gaseous HfBr4, name: hafnium tetrabromide by binary-encounter-Bethe (BEB) theory on G0W0 levels//ωB97X-D3(BJ) (remark: not checked against measurements) → total EI cross section (12 eV) 0.482 Å², total EI cross section (15 eV) 4.28 Å², total EI cross section (20 eV) 9.83 Å², total EI cross section (30 eV) 16.2 Å², total EI cross section (50 eV) 20.3 Å², total EI cross section (70 eV) 20.6 Å²